α-quartz silicon dioxide, C substitutional on O next to a K interstitial defect (C<sub>O</sub>–K<sub>i</sub>), q = +1, point group C1
functional: PBEsol at r2SCAN's lattice
interatomic distance d_C–Si from the defect C, averaged over 2 adjacent Si atoms: 1.824 Å